Calculated properties

DD-PBE0 on HSE06 geometries gives F on C's site next to a vacancy of C in 4H-SiC (P63mc) (4H polytype, charge 0, spin 1/2, on the quasi-cubic site of C and the quasi-cubic site of C, about C1 symmetry, nucleus: C with 4 Si at 1.86 to 1.89 Å, 4.57 Å from the atom with the most spin) an isotropic ¹³C hyperfine coupling a of 25.7 MHz, an axial ¹³C hyperfine coupling b (A∥ = a + 2b) of 0.78 MHz and a net spin on the atom (in its Voronoi cell) of 0.012 electrons.